DFT results

## O vacancy with added 2 F near the interface of SiO2 on Si(001) (model 2), at a depth of 0.8 Å in the Si from interface 1
HISS results
remark: one site in one model; shallow levels aren't counted
Fermi-level-independent charge state within the band gap of Si: 0.00 e

## regular Si atom (as a self-trapping site) near the interface of HfO2/SiO2 on Si(001), 2.4 Å inside amorphous SiO2 from interface 1 between SiO2 and the upper (001) surface of Si, 4-fold O-coordinated site
hybrid DFT (HSE06) results
remark: one site in one model; shallow levels aren't counted
Fermi-level-independent charge state within the band gap of Si: 0.00 e